First-principles data

crystal & space group & case & functional & result \\
\hline
tetragonal KICl$_{2}$ & P4/mmm, #123 & - & hybrid DFT (HSE06) & computed band gap 2.0 eV \\
trigonal B$_{3}$P$_{4}$N$_{3}$Se$_{2}$ & P3, #143 & - & r2SCAN with independent particles and HSE06's gap, at 589 nm & birefringence Δn at 589 nm for a photon energy below the direct gap 0.020; refractive index at 589 nm (for photon energies below the direct gap) 2.09 \\
Cs2AuScI6 & P4/mmm & - & r2SCAN+rVV10 & hole effective mass in the heaviest direction 1.45 m₀; VB1–VB2 splitting at the VBM 0.74 eV; smallest vertical gap to the next band up among states near the conduction band edge 0.78 eV; minimum energy spacing between the highest and second-highest valence bands near the band edge 0.59 eV \\
monoclinic Tc$_{5}$Pt$_{3}$B & Cm, #8 & - & DFT (r2SCAN) & net magnetization 0.0 μB/atom \\
orthorhombic LiBiSeBr$_{2}$ & Cmcm, #63 & - & r2SCAN+D4 & mean atomic volume 26 Å3/atom \\
orthorhombic Na$_{2}$SiO$_{3}$ & Cmc2$_{1}$, #36 & temperature: 300 & Boltzmann equation in PET-MAD (on a structure that the potential relaxed and DFT didn't) & MLIP-BTE ⟨κ$_{lat}$⟩ at 300 K 5.30 W m-1 K-1; MLIP-BTE lattice thermal conductivity κ$_{L}$ in the best-conducting direction at 300 K 7.20 W m-1 K-1; lowest directional lattice thermal conductivity at 300 K from the Boltzmann transport equation with a machine-learning interatomic potential 3.90 W m-1 K-1; κ$_{L}$ anisotropy (max/min) at 300 K from the phonon BTE with an ML potential 1.84; average lattice thermal conductivity without isotope scattering at 300 K from the Boltzmann transport equation with a machine-learned interatomic potential 5.30 W m-1 K-1; mode-averaged relative phonon linewidth ⟨Γ/ω⟩ (MLFF + BTE, 300 K) 2.9 % \\
rhombohedral Li$_{3}$MgPd$_{2}$Si$_{2}$ & R3m, #160 & wavelength: 633, thickness: 10 & PBEsol, for the best-conducting or the mean polarisation & energy of the first plasmon for the polarisation of highest conductivity or averaged over polarisations 2.45 eV \\
monoclinic CsNaCd$_{3}$O$_{4}$ & Cm, #8 & - & a calculation of effective masses (r2SCAN on HSE06's structure, without spin-orbit coupling) & ⟨m$_{h}$*⟩ (r²SCAN) 3.05 m₀; m*$_{DOS}$,e 0.26 m₀; effective electron mass m$_{n}$* in the direction of lowest mass 0.25 m₀; m*$_{e}$ along the heaviest axis 0.33 m₀; vertical energy gap from the conduction band edge to the next band up 3.86 eV; hole DOS mass 3.74 m₀ \\